First-principles data

[r2SCAN (VASP, relaxed, force limit: 0.01)] phosphorus dopant occupying germanium site 4, surrounded by 2 Ti, 3 Ge and 1 Si, in the film of an a-Ti0.33(Si,Ge)0.67-on-Si0.5Ge0.5 contact (sample 4): segregation energy from the bulk = -0.697 eV, shift of the electron barrier = -0.0551 eV, volume added by the dopant = -3.25 Å³
[r2SCAN (VASP)] oxygen on the (110) face of niobium subjected to +4% strain: O adsorption energy at 1/4 ML = -5.51 eV, O adsorption energy from 1/4 to 1/2 ML = -5.09 eV, change in work function at 1/4 ML = -0.26 eV, upright O vibration at 1/4 ML = 474 cm⁻¹
[PET-MAD (a learned potential)] oxygen on Ir(111) at +4% strain: O adsorption energy at 1/4 ML = -3.12 eV, O adsorption energy from 1/4 to 1/2 ML = -2.42 eV, O adsorption energy from 1/2 to 1 ML = -1.61 eV, upright O vibration at 1/4 ML = 393 cm⁻¹
[LDA (CP2K, on a learned potential's structure, mesh ang: 20, transmission mesh ang: 65)] Cu Σ5(310) GB with interstitial C (site 1) and substitutional C (large-volume site) in a 2× supercell: specific resistance = 0.6351 fΩ m²
[r2SCAN (VASP, four layers)] O* on the W(110)-supported Re monolayer: O adsorption energy at 1/4 ML = -3.57 eV, upright O vibration at 1/4 ML = 507 cm⁻¹
[PET-MAD (a learned potential)] iridium Σ19(331) boundary with P incorporated interstitially at position no. 1: segregation energy per defect = -1.58 eV, boundary energy = -0.26 J/m², excess volume = 0.758 Å
[PET-MAD (a learned potential)] Σ9(114) CSL boundary in Cu with S inserted interstitially at site 1: segregation energy per defect = 0.0730 eV, excess volume = 0.845 Å
[HSE06 with spin–orbit coupling] Sb-for-Si substitution in layer 5 of wide a-Ti0.50(Si,Ge)0.50/Si0.5Ge0.5 interface sample 2 (site 1, NN: 1 Ge + 3 Si): segregation energy from the bulk = -0.694 eV, shift of the electron barrier = -0.510 eV
[a tunnelling model on r2SCAN (VASP, relaxed)] wide sample 6 of the contact of amorphous Ti0.50Si0.50 on silicon with Si replaced by As at plane 4, site 1 (4 Si neighbours): log10 of the contact resistivity in Ω cm² = -9.40
[PET-MAD (a learned potential)] oxygen on Pb(111) at -2.5% strain: O adsorption energy at 1/4 ML = -2.34 eV, O adsorption energy from 1/4 to 1/2 ML = -2.40 eV, O adsorption energy from 1/2 to 1 ML = -2.77 eV, upright O vibration at 1/4 ML = 303 cm⁻¹
[r2SCAN (VASP, relaxed)] Si0.5Ge0.5/amorphous Ti0.50(Si,Ge)0.50 interface (sample 14) with Ga in place of Si at site 1 of layer 4 (neighboring atoms: 2 Ge and 2 Si): segregation energy from the bulk = -0.268 eV, shift of the electron barrier = 0.651 eV, volume added by the dopant = 1.12 Å³
[PET-MAD (a learned potential)] a Σ3(111) grain boundary in W with C in hole 1: segregation energy per defect = -2.24 eV, boundary energy = 0.304 J/m², excess volume = 0.428 Å